First-principles data

LiAg2VS3Se [#8] was studied in PBEsol, where its hole mass (harmonic mean over directions) equals 0.695 m_e, its median energy of the optical transitions equals 4.144 eV and its energy of mixing from Ag3VS3Se and Li3VS3Se in the R3m structure equals -12.11 meV/atom.